Simulation summary

| crystal | space group | functional | result |
|---|---|---|---|
| Al2SnO4F2 | No. 62 | r²SCAN shifted to the HSE06 gap | refractive index for 589 nm light polarised parallel to the a-axis 1.69; index of refraction along b at a wavelength of 589 nm 1.68; refractive index for 589 nm light polarised parallel to the c-axis 1.70 |
| AgHg2AlS4 | No. 121 | r²SCAN shifted to the HSE06 gap | ordinary-ray index of refraction at a wavelength of 589 nm 2.78; refractive index for 589 nm light polarised parallel to the c-axis 2.73 |
| Mn2I3Cl | No. 12 | r²SCAN+U+rVV10 shifted to the HSE06 gap | refractive index at 589 nm nearly parallel to a* 2.11; refractive index (589 nm, 3° from c) 2.15; index of refraction along b at a wavelength of 589 nm 2.17 |
| Na2CuP4O12 | C2/c | r²SCAN shifted to the HSE06 gap | refractive index at 589 nm in a direction 44° from the a axis 1.52; refractive index (589 nm, 38° from c) 1.54; index of refraction along b at a wavelength of 589 nm 1.57 |
| Mo3SeCl7 | Cm | r²SCAN+U+rVV10 shifted to the HSE06 gap | RI at 589 nm (close to the ab-plane normal) 2.44; refractive index at 589 nm in a direction 8° from the a axis 2.66; index of refraction along b at a wavelength of 589 nm 3.18 |
| Rb8Fe2O7 | No. 14 | r²SCAN+U shifted to the HSE06 gap | index of refraction along b at a wavelength of 589 nm 1.79; refractive index at 589 nm in a direction 16° from the a axis 1.80; refractive index (589 nm, 45° from c) 1.82 |
| TlCa2BiCl8 | No. 10 | r²SCAN shifted to the HSE06 gap+SOC | RI at 589 nm (close to the ab-plane normal) 1.97; index of refraction along b at a wavelength of 589 nm 1.98; refractive index at 589 nm in a direction 4° from the a axis 1.98 |
| TaNbRh2Sn2 | Pm | r²SCAN shifted to the HSE06 gap | refractive index (589 nm, 32° from c) 5.81; refractive index at 589 nm in a direction 13° from the a axis 5.83; index of refraction along b at a wavelength of 589 nm 5.84 |